DFT results

Q: What does r²SCAN+SOC give for tetragonal ZnPd8Mg2 [P4/mmm]?
A: The density of states N(E) averaged over approximately E_F ± 0.4 eV is 0.684 states/eV per atom.

Q: What does r²SCAN+SOC give for TiPdZn2 [F-43m]?
A: The density of states N(E) averaged over approximately E_F ± 0.2 eV is 0.474 states/eV per atom and the average Fermi velocity is 3.303 10⁵ m/s.

Q: What does RPA@r²SCAN give for tetragonal Zr4SeS3 [I4mm]?
A: The energy of mixing ΔE_mix (reference states: ZrS and ZrSe, both in space group P4/nmm) is 25.18 meV atom⁻¹.

Task: estimate the HISS result for a neutral C vacancy (site 1 of 3) in Hf8C5N3 [R-3m] (32-atom cell).
Answer: density of states N(E) averaged over approximately E_F ± 0.4 eV 0.182 states/eV per atom

Q: What does HSE06+D3(BJ) give for a neutral S monovacancy (site 4 of 4) in monoclinic Sn3TaS8 [P2/m] (24-atom cell)?
A: The density of states N(E) averaged over approximately E_F ± 0.4 eV is 0.199 states/eV per atom.

Q: What does HSE give for a N atom occupying an O lattice site (site 3 of 3) in α-ZrBaP2O8 (1 in 24)?
A: The computed maximum gap around the Fermi energy is 2.788 eV, the computed highest occupied to lowest unoccupied eigenvalue gap is 2.647 eV, the net magnetic moment of the simulation cell (spin only) is 1 μ_B and the highest spin moment of any atom is 0.571 μ_B.

Q: What does r²SCAN+rVV10 give for the (001) surface of FeCo4Ni7 [P-1] (12.0 Å film)?
A: The magnetization M is 1.30 Bohr magnetons per atom.

Task: estimate the BEEF-vdW result for the (11-20) surface of VFeSb [P63/mmc] (8.7 Å film) (remark: doubtful).
Answer: E_vac − E_F 4.61 eV

Task: estimate the PET-OMat-S+D3(BJ) (machine-learned potential) result for a Cu atom occupying an In lattice site in corundum-type In2S3 (1 in 12).
Answer: ΔE_sub 2.47 eV

Q: What does r²SCAN give for a Sc atom occupying a Zn lattice site in hexagonal ZnTe [P6_3mc] (1 in 18)?
A: The unit cell dimension a is 4.344 Å, the length of lattice vector c is 7.143 Å, the average bond length at the dopant site (4 nearest neighbors) is 2.817 Å and the per-atom volume change ΔV/V_0 is 2.074 %.

Q: What does r²SCAN give for monoclinic Co4TiZr3Ge4 [Pm]?
A: The density of states N(E) averaged over approximately E_F ± 0.4 eV is 0.687 states/eV per atom and the energy of mixing ΔE_mix (reference states: ZrCoGe and TiCoGe, both in space group Pnma) is 9.705 meV atom⁻¹.

Q: What does PBE0 give for a Br atom occupying an I lattice site (site 2 of 3) in hexagonal Ta3TeI7 [P6_3mc] (1 in 28)?
A: The computed maximum gap around the Fermi energy is 1.927 eV and the computed highest occupied to lowest unoccupied eigenvalue gap is 1.927 eV.

Task: estimate the vdW-DF3-opt2 result for the tetragonal Co4MgGe6(001) surface [I-42m] (12.9 Å film).
Answer: density of states N(E) averaged over approximately E_F ± 0.2 eV 0.413 states/eV per atom

Q: What does r²SCAN give for a 2D sheet of rhombohedral CoI3 [R-3] (2 layers)?
A: The orientationally averaged effective hole mass (harmonic average) is 0.676 mₑ.

In experiments on undoped AlAgTe2 (chalcopyrite, I-42d), the band gap is 2.2 eV.
Q: What does HSE give for an Au atom occupying an Al lattice site in chalcopyrite AlAgTe2 (1 in 10)?
A: The computed maximum gap around the Fermi energy is 1.599 eV.

Q: What does MACE-MPA-0 (machine-learned potential) give for the tetragonal CoFeMn2(100) surface [I4/mmm] (3.4 Å film)?
A: The surface formation energy is 2.21 J m⁻².

Q: What does HSE give for a Sb atom occupying a Si lattice site (next to 1 Mo, 5 Si and 4 W) in tetragonal Mo2W2TaSi10 [I4/mmm] (10% Sb)?
A: The density of states N(E) averaged over approximately E_F ± 0.4 eV is 0.194 states/eV per atom.

Q: What does r²SCAN give for Mn3C2 [R-3c]?
A: The volume is 9.6 Å³/atom.

Task: estimate the AM05 result for a Pt atom occupying a Ni lattice site (site 2 of 3) in rhombohedral Ni5Ba6O15 [R32] (1 in 5).
Answer: computed highest occupied to lowest unoccupied eigenvalue gap 0.030 eV

Task: estimate the rMS-RPBEl result for trigonal Hf6CN [P312].
Answer: formation energy -0.67 eV atom⁻¹

Q: What does r²SCAN give for neutral antisite Cu on the Al sublattice (site 5 of 5) in trigonal Al5Cu5Ag2 [P3m1] (48-atom cell)?
A: The avg. 1NN radial relaxation around the defect (+ outward, − inward) is -0.021 Å and the largest atomic shift in the host crystal is 0.053 Å.

Task: estimate the r²SCAN result for a Ca atom occupying an Y lattice site in cubic Laves phase Co2Y (1 in 8).
Answer: density of states N(E) averaged over approximately E_F ± 0.4 eV 0.820 states/eV per atom, electron spin polarization in an energy window around E_F -57.87 %, net magnetic moment of the simulation cell (spin only) 17.09 μ_B and highest spin moment of any atom 1.597 μ_B

Q: What does DFT-LDA give for the monoclinic Ge3Se2Te(010) surface [P2_1/m] (6.1 Å film) (remark: doubtful: it includes the strain energy of another functional's geometry)?
A: The surface formation energy is 0.51 J m⁻².

Q: What does HSE give for the trigonal ScAcTeO6(11-20) surface [P312] (5.4 Å film)?
A: The mean nearest-neighbour distance is 1.909 Å, the slab thickness between the outermost nuclei is 4.551 Å and the shortest interatomic distance is 1.816 Å.